Q: What does ωB97X-D3(BJ) give for the reactant complex of the gas-phase protolysis Pt(CH3)2CpF + HF → Pt(CH3)CpF2 + CH4 (2S+1 = 1)?
A: The entropy with respect to the infinitely separated reactants (298 K, 1 bar) is -132.0 J/(mol K), the internuclear distance R(F–H) of the additional bond between the two reactant fragments is 1.49 Å, the MBO of the extra F–H bond between the two reactants is 0.16 and the Hirshfeld charge of the first reactant fragment is 0.17 e.

Task: estimate the ωB97X-D3(BJ) result for the pre-reaction complex for the gas-phase abstraction reaction Hf(CH3O)4 + F → Hf(CH3O)3(HCHO) + HF (multiplicity = 2).
Answer: entropy with respect to the infinitely separated reactants (298 K, 1 bar) -108.9 J/(mol K), internuclear distance R(Hf–F) of the additional bond between the two reactant fragments 1.96 Å, MBO of the extra Hf–F bond between the two reactants 0.86, Hirshfeld charge of the first reactant fragment 0.32 e and α minus β electron population on the first reactant's atoms 1.00

Task: estimate the ωB97X-D3(BJ) result for the reactant complex of the gas-phase protolysis SnCl2 + CH3CH(CH3)OH → Sn(CH3CH(CH3)O)Cl + HCl (singlet).
Answer: entropy with respect to the infinitely separated reactants (298 K, 1 bar) -165.3 J/(mol K) and Hirshfeld charge of the first reactant fragment -0.21 e

Q: What does ωB97X-D3(BJ) (ωB97X-V for some structures) give for the product complex of the gas-phase ligand exchange MoO2(C2H5)Cl + Zn(C2H5)2 → MoO2(C2H5)2 + Zn(C2H5)Cl (singlet)?
A: The entropy with respect to the infinitely separated reactants (298 K, 1 bar) is -194.3 J/(mol K).

Q: What does ωB97X-D3(BJ) give for the product complex (PC) for the ligand exchange HfF4(g) + SiCl(CH3)3(g) → HfClF3(g) + SiF(CH3)3(g) (2S+1 = 1)?
A: The entropy with respect to the infinitely separated reactants (298 K, 1 bar) is -141.2 J/(mol K) and the Hirshfeld charge of the first reactant fragment is -0.11 e.

Q: What does ωB97X-D3(BJ) give for the reactant complex of the gas-phase protolysis WHCp2Cl + HCl → WCp2Cl2 + H2 (2S+1 = 1)?
A: The entropy with respect to the infinitely separated reactants (298 K, 1 bar) is -125.3 J/(mol K) and the Hirshfeld charge of the first reactant fragment is 0.10 e.

Task: estimate the ωB97X-D3(BJ) result for the reactant complex of the gas-phase oxidative addition Pt(CH3)2(cod) + HF → PtH(CH3)2(cod)F (singlet; cod: 1,5-cyclooctadiene).
Answer: entropy with respect to the infinitely separated reactants (298 K, 1 bar) -117.6 J/(mol K) and Hirshfeld charge of the first reactant fragment 0.10 e

Q: What does ωB97X-D3(BJ) give for the pre-reaction complex of the gas-phase protolysis Ta(NH2)3F2 + NH3 → Ta(NH2)4F + HF (2S+1 = 1)?
A: The entropy with respect to the infinitely separated reactants (298 K, 1 bar) is -136.5 J/(mol K) and the Hirshfeld charge of the first reactant fragment is -0.26 e.

Q: What does ωB97X-D3(BJ) give for the RC for the gas-phase protolysis Ta(N(CH3)2)5 + H2O2 → Ta(N(CH3)2)4(OOH) + HN(CH3)2 (2S+1 = 1)?
A: The entropy with respect to the infinitely separated reactants (298 K, 1 bar) is -182.2 J/(mol K) and the Hirshfeld charge of the first reactant fragment is -0.07 e.

Task: estimate the ωB97X-D3(BJ) result for the pre-reaction complex of the gas-phase protolysis Rh(CH2CHCH2)(CO)2 + PH3 → Rh(PH2)(CO)2 + CH3CHCH2 (2S+1 = 1).
Answer: entropy with respect to the infinitely separated reactants (298 K, 1 bar) -150.3 J/(mol K) and Hirshfeld charge of the first reactant fragment -0.09 e

Q: What does ωB97X-D3(BJ) give for the reactant complex of the gas-phase oxidative addition Ru(dmbd)(CO)2 + PH3 → RuH(dmbd)(PH2)(CO)2 (singlet; dmbd: 2,3-dimethylbutadiene)?
A: The entropy with respect to the infinitely separated reactants (298 K, 1 bar) is -169.5 J/(mol K) and the Hirshfeld charge of the first reactant fragment is -0.13 e.

Task: estimate the ωB97X-D3(BJ) result for the product complex of the gas-phase oxygen transfer WCp2 + N2O → WOCp2 + N2 (triplet).
Answer: entropy with respect to the infinitely separated reactants (298 K, 1 bar) -77.3 J/(mol K), Hirshfeld charge of the first reactant fragment 0.37 e and α minus β electron population on the first reactant's atoms 1.92